Simulation summary

CdCON₂H₄Cl₂ in P1̄, electrons; r2SCAN with spin–orbit coupling; S (300 K, doping 1e+18 cm⁻³): -429 uV/K; S (300 K, doping 1e+19 cm⁻³): -236 uV/K; S (300 K, doping 1e+20 cm⁻³): -83 uV/K; S (300 K, doping 1e+21 cm⁻³): -15 uV/K
ZnInGaTe2Se2 in C2, holes; HSE06 with spin–orbit coupling; S (300 K, doping 1e+18 cm⁻³): 382 uV/K; S (300 K, doping 1e+19 cm⁻³): 201 uV/K; S (300 K, doping 1e+20 cm⁻³): 81 uV/K; S (300 K, doping 1e+21 cm⁻³): 50 uV/K
Nd2Zn6Ge3 in P-62m, electrons; r2SCAN with spin–orbit coupling (remark: The undoped crystal's own electrons and holes change the coefficient by 10 μV/K or more up to 10²¹ per cm³ at 300 K, up to 10²¹ at 600 K and up to 10²¹ at 900 K, and the second set's often at heavier doping and lower temperature too. Those values hang on the overlap, and on giving electrons and holes the same relaxation time. r2SCAN can close a real gap); S (300 K, doping 1e+18 cm⁻³): -17 uV/K; S (300 K, doping 1e+19 cm⁻³): -17 uV/K; S (300 K, doping 1e+20 cm⁻³): -18 uV/K; S (300 K, doping 1e+21 cm⁻³): -14 uV/K
LaScTeO6 in P-31c, holes; r2SCAN with spin–orbit coupling; S (300 K, doping 1e+18 cm⁻³): 711 uV/K; S (300 K, doping 1e+19 cm⁻³): 513 uV/K; S (300 K, doping 1e+20 cm⁻³): 316 uV/K; S (300 K, doping 1e+21 cm⁻³): 135 uV/K
Sr6Y2Ga4O15 in C2, holes; r2SCAN with spin–orbit coupling (remark: The holes are so heavy that they may hop rather than move in bands, which the calculation assumes); S (300 K, doping 1e+18 cm⁻³): 743 uV/K; S (300 K, doping 1e+19 cm⁻³): 545 uV/K; S (300 K, doping 1e+20 cm⁻³): 349 uV/K; S (300 K, doping 1e+21 cm⁻³): 164 uV/K
HgGeS in Pmmn, holes; HSE06 with spin–orbit coupling; S (300 K, doping 1e+18 cm⁻³): -3 uV/K; S (300 K, doping 1e+19 cm⁻³): -3 uV/K; S (300 K, doping 1e+20 cm⁻³): 4 uV/K; S (300 K, doping 1e+21 cm⁻³): 15 uV/K
Si5O(PO4)6 in R-3, electrons; r2SCAN with spin–orbit coupling; S (300 K, doping 1e+18 cm⁻³): -416 uV/K; S (300 K, doping 1e+19 cm⁻³): -224 uV/K; S (300 K, doping 1e+20 cm⁻³): -74 uV/K
Cd₂GeSiP₄ in I4̄, electrons; HSE06 with spin–orbit coupling; S (300 K, doping 1e+18 cm⁻³): -480 uV/K; S (300 K, doping 1e+19 cm⁻³): -288 uV/K; S (300 K, doping 1e+20 cm⁻³): -136 uV/K; S (300 K, doping 1e+21 cm⁻³): -42 uV/K
rhombohedral LaOF in R-3m, holes; HSE06 with spin–orbit coupling; S (300 K, doping 1e+18 cm⁻³): 696 uV/K; S (300 K, doping 1e+19 cm⁻³): 497 uV/K; S (300 K, doping 1e+20 cm⁻³): 299 uV/K; S (300 K, doping 1e+21 cm⁻³): 107 uV/K
CsSbS₂ in P2₁/c, holes; r2SCAN with spin–orbit coupling; S (300 K, doping 1e+18 cm⁻³): 700 uV/K; S (300 K, doping 1e+19 cm⁻³): 502 uV/K; S (300 K, doping 1e+20 cm⁻³): 310 uV/K; S (300 K, doping 1e+21 cm⁻³): 133 uV/K
InNbB₂O₆ in Pmn2₁, electrons; HSE06 with spin–orbit coupling; S (300 K, doping 1e+18 cm⁻³): -481 uV/K; S (300 K, doping 1e+19 cm⁻³): -286 uV/K; S (300 K, doping 1e+20 cm⁻³): -120 uV/K; S (300 K, doping 1e+21 cm⁻³): -64 uV/K
Ba₂HfTe₂S₂ in I4/mmm, electrons; HSE06 with spin–orbit coupling; S (300 K, doping 1e+18 cm⁻³): -444 uV/K; S (300 K, doping 1e+19 cm⁻³): -246 uV/K; S (300 K, doping 1e+20 cm⁻³): -66 uV/K
BiSb₃Te₆ in Cm, electrons; r2SCAN with spin–orbit coupling (remark: The undoped crystal's own electrons and holes change the coefficient by 10 μV/K or more up to 10¹⁸ per cm³ at 300 K, up to 10¹⁹ at 600 K and up to 10²⁰ at 900 K, and the second set's often at heavier doping and lower temperature too. Those values, of which some even have their sign reversed, hang on the gap, and on giving electrons and holes the same relaxation time. r2SCAN usually makes a gap too narrow. HSE06 gives these bands a gap of 0.12 eV); S (300 K, doping 1e+18 cm⁻³): -89 uV/K; S (300 K, doping 1e+19 cm⁻³): -188 uV/K; S (300 K, doping 1e+20 cm⁻³): -56 uV/K; S (300 K, doping 1e+21 cm⁻³): -34 uV/K
InPO4·H2O in P-1, holes; r2SCAN with spin–orbit coupling (remark: The holes are so heavy that they may hop rather than move in bands, which the calculation assumes); S (300 K, doping 1e+18 cm⁻³): 736 uV/K; S (300 K, doping 1e+19 cm⁻³): 538 uV/K; S (300 K, doping 1e+20 cm⁻³): 342 uV/K; S (300 K, doping 1e+21 cm⁻³): 155 uV/K
ordered Mg₀.₇₅Zn₀.₂₅Te in P4̄3m, holes; HSE06 with spin–orbit coupling; S (300 K, doping 1e+18 cm⁻³): 521 uV/K; S (300 K, doping 1e+19 cm⁻³): 325 uV/K; S (300 K, doping 1e+20 cm⁻³): 146 uV/K; S (300 K, doping 1e+21 cm⁻³): 43 uV/K
Na₂PdH₄ (sodium palladium hydride) in I4/mmm, holes; r2SCAN with spin–orbit coupling; S (300 K, doping 1e+18 cm⁻³): 671 uV/K; S (300 K, doping 1e+19 cm⁻³): 473 uV/K; S (300 K, doping 1e+20 cm⁻³): 277 uV/K; S (300 K, doping 1e+21 cm⁻³): 102 uV/K